Simulation summary

When V₂OH₂F₂ [C2/c, no. 15] is calculated with r2SCAN+rVV10 (remark: doubtful), the conduction-band effective mass is 4.42 m0.